Calculated properties

r2SCAN run on AgAsS2 (R-3) finished: hole Fröhlich mass = 2.0 m0, electron Fröhlich mass = 2.5 m0
r2SCAN run on hexagonal Al₄SiC₄ finished: hole Fröhlich mass = 3.6 m0, electron Fröhlich mass = 0.36 m0
r2SCAN run on SrS3 (P-421m) finished: hole Fröhlich mass = 3.3 m0, electron Fröhlich mass = 0.85 m0
r2SCAN run on 3R-molybdenum sulfide selenide (R3m, no. 160) finished: hole Fröhlich mass = 0.82 m0, electron Fröhlich mass = 0.67 m0
r2SCAN run on NdTm₃S₆ (P2₁/m, no. 11) finished: hole Fröhlich mass = 0.83 m0, electron Fröhlich mass = 0.74 m0
r2SCAN run on In₃AlN₄ (Cm, no. 8) finished: hole Fröhlich mass = 1.1 m0, electron Fröhlich mass = 0.11 m0
r2SCAN run on BaCuSi₂P₃ (P2₁/m, no. 11) finished: hole Fröhlich mass = 0.66 m0, electron Fröhlich mass = 0.49 m0
r2SCAN run on YCuSnS3 (P21/m) finished: hole Fröhlich mass = 0.90 m0, electron Fröhlich mass = 1.0 m0
r2SCAN run on AgIn₅Te₄Se₄ (P4̄2m, no. 111) (remark: By 300 K the gap moves by over half of itself, which is too much for a theory of second order) finished: hole Fröhlich mass = 1.3 m0, electron Fröhlich mass = 0.11 m0
r2SCAN run on In₂TeSe₄ (I4/m, no. 87) finished: hole Fröhlich mass = 3.0 m0, electron Fröhlich mass = 0.23 m0
r2SCAN run on B20 ruthenium monosilicide finished: hole Fröhlich mass = 1.8 m0, electron Fröhlich mass = 2.6 m0
r2SCAN run on Ag₂AlBS₄ (I4̄, no. 82) finished: hole Fröhlich mass = 1.0 m0, electron Fröhlich mass = 0.26 m0